Calculations on the gas-phase ion-pair formation e⁻ + Mo(iPr)F5 → MoF5⁻ + iPr⁺ + e⁻ with B2GP-PLYP-D3(BJ)//ωB97X-D3(BJ) (remark: not checked against measurements) yield an Eth (thermochemical, 0 K) of 5.22 eV.
With DFT (PBEsol), we obtain for tetragonal (P42/nmc) HfO2 with Sc on 6.25% of the cation sites and compensating vacancies on 1.56% of the O sites (clamped to the polar phase's (111) plane at -2% biaxial strain, in its own lowest orientation, one quasi-random Hf30Sc2O63 cell) (remark: not checked against measurements; the tetragonal cell is distorted, and is tetragonal only on average) an average high-frequency dielectric constant ε∞ of 5.08.
Calculations on CaHfO3 with the perovskite structure (epitaxial (001) film, +2% in-plane biaxial strain, P21/m symmetry) with DD-PBE0 on r²SCAN+rVV10 geometries (remark: not checked against measurements) yield a computed bandgap of 6.62 eV.
With RPBE, we obtain for Sb at the Σ5 (210)[001] symmetric tilt grain boundary in fcc Cu (one solute atom per 0.86 nm²) (remark: only its sign in r2SCAN was checked against measurements) a Rice-Wang strengthening energy per solute atom (positive = strengthening, negative = embrittling), solute left at its as-cleaved site of -1.13 eV.
Calculations on scandium at the Σ5 (210)[001] symmetric tilt grain boundary in fcc rhodium (solute coverage of one atom per 0.81 nm²) with RPBE (remark: only its sign in r2SCAN was checked against measurements) yield a solute-induced change in the work of separation per solute atom in the Rice-Wang model, lowest-energy site on either fracture surface (negative = embrittling) of -0.13 eV.
With ωB97M-V//ωB97X-D3(BJ), we obtain for gaseous CCl2I2 (name: dichlorodiiodomethane) an I 5p component of the MO emptied upon vertical ionization of 98 % and an RMS radius of the orbital vacated by vertical ionization of 2.3 Å.
With ωB97M-V//ωB97X-D3(BJ), we obtain for the process FeF2(CO)2(g) + e⁻ → FeF(CO)2(g) + F⁺(g) + 2e⁻ (remark: not checked against measurements; a ground state's spin is unsure) an Eth (thermochemical, 0 K) of 22.13 eV.
With ωB97M-V/SMD//B3LYP-D4, we obtain for the second transition state in the aqueous cleavage of the Si-N bond of Si(NH2)3-NHSiH3 (a cluster model of silicon nitride) by water (helped by H2PO4⁻) (3 further explicit waters, etchant at 1 mol/L, associative path; at this point: H transfer) a Si–N(leaving group) Wiberg bond index of 0.65, an IAO charge on the central Si atom of 1.71 e and an IAO charge on the leaving N of -1.17 e.
Calculations on ZrN [Fm-3m] (in tension along [100], other stresses relaxed) with DFT (r2SCAN) (remark: past the first instability in r2SCAN) yield a strain energy at 10% tensile strain of 129.7 meV per atom, a strain energy at 12.5% tensile strain of 184.0 meV per atom and a strain energy at 15% tensile strain of 237.9 meV per atom.
With DFT (r2SCAN), we obtain for wurtzite GaN with 12.5% Li and 12.5% Nb on the cation sublattice (zero external stress, random alloy modelled by one Ga36Li6Nb6N48 SQS) (remark: not checked against measurements; the gap is narrow, which makes responses unsure) an open-circuit longitudinal sound velocity along the c axis of 6.36 km s⁻¹.
Calculations on a substitutional silicon defect (Si_C) near the SiO2-on-SiC interface (4H polytype, (11-20) plane) (2.0 Å into the 4H-SiC from interface 2, at a site bonded to 4 Si, Fermi level at the VBM of 4H-SiC, against Si and graphite) with DFT (r2SCAN) (remark: one site in one model; not checked against measurements) yield an E_form(q = +1) of 2.39 eV, an E_form(q = 0) of 2.61 eV and an E_form(q = -1) of 5.38 eV.
With r²SCAN+rVV10, we obtain for a freestanding (111)-oriented monoclinic HfO2 (P21/c) thin film with a thickness of 5 cation layers (surface peroxide formed by adding 4 O to each face of the 49 Å² cell) (remark: not checked against measurements) a cation layer 1–2 spacing (surface layer = 1, avg. of both sides) of 2.837 Å and a cation layer 2–3 spacing (surface layer = 1, avg. of both sides) of 2.822 Å.